Calculated properties

Q: What does HSE give for fourfold-coordinated vacancy adjacent to Sn and Ta in HfO2 at Δμ(O) = −1 eV?
A: The thermal trap depth (1st electron) is 2.71 eV, the optical trap depth of the first electron is 4.42 eV and the effective electron correlation energy U is -0.654 eV.

Q: What does r²SCAN give for the (010) surface of TaSbO5 [P-1]?
A: The surface formation energy is 1.2 J m⁻².

Task: estimate the LDA result for Pt/MgS(3 ML)/GaP(110).
Answer: n-type SBH 2.00 eV, log10 of the density of states at midgap 12.37 per eV and cm², W_sep 1.51 J m⁻² and slope parameter S 0.34

Q: What does HSE06, with the vacuum from r2SCAN+rVV10 give for the (110) surface plane of B3 aluminum phosphide (against: water)?
A: The ionization potential from the HSE06 hybrid functional is 6.19 eV and the electron affinity (EA) from the HSE06 hybrid functional is 3.96 eV.

Q: What does r²SCAN give for orthorhombic GdLuAl2O6 [Pmn21, orthorhombic]?
A: The atomic volume is 10 Å³/atom.

Q: What does r²SCAN give for the (0001) surface of Ba2Rh3Cu [R-3m]?
A: The surface formation energy is 0.8 J m⁻².

Q: What does r2SCAN+rVV10 give for tetragonal SrPbF4 [P4/nmm, tetragonal]?
A: The mass density is 6.22 g cm⁻³, the formation energy with respect to competing phases is 7 meV/atom and the E_coh is 4.86 eV per atom.

Q: What does r2SCAN+rVV10 give for Heusler ScCu2Al?
A: The heat of formation is -0.4 eV per atom.